1. 4H-SiC, iron incorporated on the carbon sublattice, 4H polytype, quasi-cubic (k) C site, neutral, Fe relaxed off the site, like an interstitial beside a vacancy: r²SCAN + T-matrix (remark: not checked against measurements) frequency of resonant phonon scattering 4.2 THz
2. magnesium oxide MgO, strontium incorporated on the magnesium sublattice, neutral: r²SCAN + T-matrix (remark: not checked against measurements) frequency of resonant phonon scattering 4.9 THz
3. zinc-blende GaAs [F-43m], C on Ga's site, neutral, 1 unpaired electron: HSE06 (partly with r²SCAN force constants) + T-matrix (remark: not checked against measurements; leaves out scattering by the defect's spin or reorientation; the change in the bonds probably reaches beyond the atoms calculated; from a small supercell, whose images affect the defect strongly) frequency of resonant phonon scattering 3.6 THz
4. c-BN, silicon incorporated on the boron sublattice, charge +1: r²SCAN + T-matrix (remark: not checked against measurements; the defect's scattering is probably a little low; a weak resonance can come from the cell's size) frequency of resonant phonon scattering 12 THz
5. C [Fd-3m], W on C's site, charge +1, 1 unpaired electron: HSE06 (partly with r²SCAN force constants) + T-matrix (remark: not checked against measurements; leaves out scattering by the defect's spin or reorientation; rough, as its electronic state depends on the k-points; the force constants are rough) frequency of resonant phonon scattering 3.5 THz
6. aluminum nitride AlN, boron interstitial, charge +3: PBEsol (partly with r²SCAN force constants) + T-matrix (remark: not checked against measurements; the defect's scattering is probably a little low; a weak resonance can come from the cell's size; from a small supercell, whose images affect the defect strongly) frequency of resonant phonon scattering 4.8 THz
7. zinc-blende Ge0.5Si0.5 [F-43m], magnesium incorporated on the silicon sublattice, ordered model, charge -2: PBEsol (partly with r²SCAN force constants) + T-matrix (remark: not checked against measurements; the change in the bonds probably reaches beyond the atoms calculated; the real, disordered material conducts heat much less well) frequency of resonant phonon scattering 1.9 THz
8. gallium nitride GaN, fluorine incorporated on the nitrogen sublattice, charge +2: PBEsol (partly with r²SCAN force constants) + T-matrix (remark: not checked against measurements; the defect's scattering is probably a little low; a weak resonance can come from the cell's size) frequency of resonant phonon scattering 3.1 THz